DFT results

1. amorphous GaZnO_x (Ga/Zn = 1/1), O atom (bonded to 3 Ga at 1.86 to 1.99 Å), no defects, quench #6: DFT (r2SCAN) (remark: such values missed their lab check; a learned potential made the glass) quadrupole coupling C_Q of ¹⁷O 5.66 MHz, field-gradient asymmetry η 0.45
2. amorphous In-Ga-Zn oxide (In:Ga:Zn = 1:3:2), O atom (bonded to 1 Ga and 3 Zn at 1.89 to 2.00 Å), defect-free, quenched sample 8: HSE06 on r²SCAN geometries (remark: such values missed their lab check; a learned potential made the glass) quadrupole coupling C_Q of ¹⁷O 1.73 MHz
3. amorphous indium gallium zinc oxide with an atomic ratio of In:Ga:Zn = 1:1:4, O atom (bonded to 2 In and 2 Zn; 3.40 Å from the defect) at an O vacancy holding two H (charge +2; as one H on metal and a hydroxyl; the missing O was bonded to 1 In, 1 Ga and 2 Zn; nearest metals Ga at 1.9 Å, Zn at 2.0 Å, In at 2.6 Å, Ga at 3.3 Å and Zn at 3.5 Å): HSE06 on r²SCAN geometries (remark: such values missed their lab check; a learned potential made the glass; the structure isn't a minimum in HSE06) quadrupole coupling C_Q of ¹⁷O 3.11 MHz
4. amorphous indium gallium zinc oxide with an atomic ratio of In:Ga:Zn = 10:1:1, O atom (bonded to 3 In; 3.37 Å from the defect) at an O vacancy holding one H (charge -1; as H on metal; the missing O was bonded to 2 In and 1 Ga; nearest metals In at 1.6 Å, In at 2.1 Å, Ga at 2.4 Å, Zn at 3.6 Å and In at 3.9 Å): LAK on r²SCAN geometries (remark: such values missed their lab check; a learned potential made the glass; it may ionize in a larger cell; metals trap two of the electrons, and in HSE06 such forms are almost never as stable as charge +1) quadrupole coupling C_Q of ¹⁷O 4.87 MHz